formula & symmetry & theory & result \\
\hline
C14H11NO & P-1 & HSE06 & computed least direct gap 3.79 eV; computed band gap with spin-orbit coupling 3.79 eV \\
ScAgBaTe3 & P2_1/m & r²SCAN+rVV10 & electron density of states mass 0.77 m_e; effective density of conduction states at 300 K 1.7e+19 per cm³; distance to the next conduction band 0.25 eV; hole mass 0.43 m_e; hole density of states mass 0.53 m_e; effective density of valence states at 300 K 9.8e+18 per cm³ \\
HgRbF4 & C2/c & r2SCAN & energy above hull 8 meV/atom; cohesive energy 2.70 eV/atom; density 5.52 g/cm³; formation energy with spin-orbit coupling -1.924 eV/atom \\
NiGe2 & C2/m & r2SCAN & unscreened plasma energy of free electrons 5.07 eV; least unscreened plasma energy over polarisations 3.56 eV; lowest plasmon 18.20 eV; plasmonic quality −ε1/ε2 at 633 nm 0.05; sunlight absorbed by an opaque piece 38 %; daylight through a 10 nm film 16 % \\
La6O5N & C2/m & r2SCAN & interband ε2 (0.5 eV) 5.9; interband ε2 (0.75 eV) 1.4; interband ε2 (1 eV) 0.51; interband ε2 (1.25 eV) 0.25; interband ε2 (1.5 eV) 0.39; interband ε2 (2 eV) 1.5 \\
NiAgIn & Cmcm & r2SCAN & electrons per atom (filled shells, Ni 3d) 9.0; band centre from the Fermi level (filled shells, Ni 3d) -1.53 eV; electrons per atom (filled shells, Ag 4d) 9.8; band centre from the Fermi level (filled shells, Ag 4d) -5.09 eV; electrons per atom (filled shells, In 5s) 1.2; band centre from the Fermi level (filled shells, In 5s) -6.37 eV \\
GaInLa & Imma & r2SCAN & volume 26.9 Å³/atom \\
AlCu7La2 & P-4m2 & r2SCAN & permittivity at 633 nm (ε1) -10; permittivity at 633 nm (ε2) 13 \\
Sr2Cu2Sn3 & Cmcm & r2SCAN & states at Fermi level with spin-orbit coupling 0.38 per eV per atom \\
Zn4MgY3 & R-3m & r2SCAN & mean Bader charge (Y) 1.48 e; mean Bader charge (Mg) 1.46 e; mean Bader charge (Zn) -1.47 e \\
SrEuCN2Cl2 & Cm & r2SCAN & electron density of states mass 0.40 m_e; effective density of conduction states at 300 K 6.3e+18 per cm³; distance to the next conduction band of its spin 0.33 eV; distance to the conduction bottom of the other spin 0.18 eV; hole density of states mass 19 m_e; effective density of valence states at 300 K 2.1e+21 per cm³ \\
GdNaTe4 & P4/nbm & r²SCAN+rVV10 shifted to the HSE06 gap & refractive index at long wavelengths 3.30; electronic permittivity 10.9; refractive index at 589 nm 4.17; birefringence at long wavelengths 1.018; birefringence at 589 nm 2.064; onset of direct absorption at 1 per μm 1.60 eV \\